DFT results

[r2SCAN+U] TlMgUCl6 (thallium magnesium uranium chloride) (space group P-31c): electron mass (in the ab plane) = 4.0 m_e, electron mass (along c) = 16 m_e
[r2SCAN+rVV10] NbSeS (space group P-3m1): mean Bader basin volume (Nb) = 13.3 Å³, mean Bader basin volume (Se) = 26.3 Å³, mean Bader basin volume (S) = 23.4 Å³
[r2SCAN meta-GGA] HfZr12Bi3 (space group Pmmm): width of hyperbolic range = 0.00 eV, mean interband ε2 from 800 to 2500 nm = 49
[r2SCAN+rVV10 shifted to the HSE06 gap] PaHS2 (space group R3m): refractive index at 589 nm (across c) = 3.31, refractive index at 589 nm (along c) = 2.82